We ran HSE06 hybrid DFT on a P-on-O substitution (P_O) in rock-salt MgO (spin-1/2 center with charge +2 and roughly C2 symmetry) (remark: this charge is never the stable one) and found that its net spin on all the Mg atoms is 0.14 electrons, its net spin on all the O atoms is 0.29 electrons and its net spin on all the P atoms is 0.57 electrons.